DFT results

* Ni<sub>2</sub>Sc<sub>3</sub> [R-3]: r2SCAN+rVV10 heat of formation -0.3 eV per atom
* Sr2ZnAl7 [P-4m2]: r2SCAN meta-GGA heat of formation -0.3 eV per atom
* Sn<sub>4</sub>TiHf<sub>3</sub>O<sub>12</sub> [Pm]: r2SCANh heat of formation -2.6 eV per atom
* Y4CuI5 [C2/m]: HSE06 hybrid DFT heat of formation -1.1 eV per atom
* Y<sub>2</sub>GeAs [Cmcm]: r2SCAN meta-GGA heat of formation -1.4 eV per atom
* yttrium oxyselenide [P-3m1]: r2SCAN meta-GGA heat of formation -3.4 eV per atom
* HgCa<sub>4</sub>Se<sub>5</sub> [R3m]: r2SCAN meta-GGA heat of formation -1.6 eV per atom
* Cu<sub>2</sub>Sr<sub>3</sub>Si<sub>3</sub> [Amm2]: DFT (PBEsol) heat of formation -0.3 eV per atom
* barium nickel tantalate [P-3m1]: r2SCAN+U heat of formation -3.1 eV per atom
* ZnCd<sub>2</sub>Hg<sub>2</sub>Se<sub>5</sub> [C2]: r2SCAN+rVV10 heat of formation -0.5 eV per atom
* GaY<sub>3</sub>O [Cmcm]: r2SCAN meta-GGA heat of formation -1.6 eV per atom
* AlCa<sub>3</sub>N<sub>3</sub> [P6<sub>3</sub>/m]: r2SCAN meta-GGA heat of formation -1.1 eV per atom
* Fe8Al3 [R-3m]: r2SCAN meta-GGA heat of formation -0.2 eV per atom
* Pm<sub>2</sub>Se<sub>5</sub> [Cmcm]: r2SCAN+rVV10 heat of formation -1.6 eV per atom
* calcium metaborate-I, spin-paired calculation: HSE06 hybrid DFT heat of formation -2.8 eV per atom [observed: CaB2O4 (Pbcn): formation enthalpy -2031 kJ/mol (298 K)]
* CoHfSi [Pnma]: r2SCAN meta-GGA heat of formation -0.8 eV per atom